Cs$_2$SnI$_3$Cl (space group #71) | r²SCAN+rVV10 | occupation n_5p per Cs atom 6.0 | centre of gravity of the occupied Cs 5p states with respect to the top of the valence band -8.90 eV | occupation n_5s per Sn atom 1.9 | centre of gravity of the occupied Sn 5s states with respect to the top of the valence band -5.98 eV | occupation n_5p per Sn atom 1.6 | occupation n_5p per I atom 5.5
MgCr2(PO4)2 (space group P-1) | r²SCAN+U shifted to the HSE06 gap | absorption threshold for vertical transitions at α = 1 μm⁻¹ 3.98 eV | calculated offset of the absorption onset above the band gap 0.20 eV | absorption threshold for vertical transitions at α = 10 μm⁻¹ 6.80 eV | absorption coefficient at 589 nm from direct transitions 0.00 per μm | maximum theoretical PV efficiency for a 0.5-micrometer-thick absorber (direct absorption only) 0.1 %